- a free-standing (101) film of 6 cation layers cut from tetragonal (P42/nmc) ZrO2, indexed on a 3.6 × 3.6 × 5.2 Å cell, bare, doped with 2 Nd for Zr and 1 O vacancy per 45 Å² cell, dopants in the second cation layer: r²SCAN+rVV10 (remark: this method missed its lab check; the doped film is only metastable with the dopants in the middle; includes a rearrangement of a face with the dopants in the middle) Nd segregation energy relative to the central layer of the film, negative for favorable segregation -0.451 eV per Nd